P on Si's site next to interstitial C in 4H-SiC (space group P63mc) (4H polytype, charge -1, on the Si site with 4 C at 1.89 to 1.90 Å) was studied in DFT (r2SCAN) (remark: such values missed their lab check), where its initial-state shift in C 1s core-electron binding energy (ΔCEBE) from its perfect-crystal value, for a single atom 0.8 Å from the defect center equals -1.35 eV, its initial-state shift in C 1s core-electron binding energy (ΔCEBE) from its perfect-crystal value, for a single atom 1.9 Å from the defect center equals -0.36 eV, its initial-state shift in C 1s core-electron binding energy (ΔCEBE) from its perfect-crystal value, for a single atom 2.1 Å from the defect center equals -1.12 eV, its initial-state shift in C 1s core-electron binding energy (ΔCEBE) from its perfect-crystal value, for a single atom 2.2 Å from the defect center equals 0.19 eV, its initial-state shift in C 1s core-electron binding energy (ΔCEBE) from its perfect-crystal value, for a single atom 2.3 Å from the defect center equals 0.23 eV and its carbon 1s initial-state core-level shift (CLS) in binding energy with respect to the pristine crystal, for the one atom with the lower value among 2 inequivalent types 3.2 Å from the center of the defect equals -0.85 eV.
Within DFT (r2SCAN), the Al–O complex (Al(C)–O(C)) in diamond (carbon) (net charge -1 e) (remark: such values missed their lab check) is found to have an initial-state C 1s core-level shift (CLS) in binding energy vs. pristine bulk, mean over 2 atoms 1.9 Å from the defect centre of 1.19 eV, an initial-state shift in C 1s core-electron binding energy (ΔCEBE) from its perfect-crystal value, for a single atom 2.0 Å from the defect center of -3.52 eV, an initial-state shift in C 1s core-electron binding energy (ΔCEBE) from its perfect-crystal value, for a single atom 2.1 Å from the defect center of -3.10 eV, an initial-state C 1s core-level shift (CLS) in binding energy vs. pristine bulk, mean over 2 atoms 2.4 Å from the defect centre of -3.22 eV, an initial-state C 1s core-level shift (CLS) in binding energy vs. pristine bulk, mean over 2 atoms 2.5 Å from the defect centre of -0.58 eV and an initial-state C 1s core-level shift (CLS) in binding energy vs. pristine bulk, mean over 2 atoms 2.8 Å from the defect centre of -1.25 eV.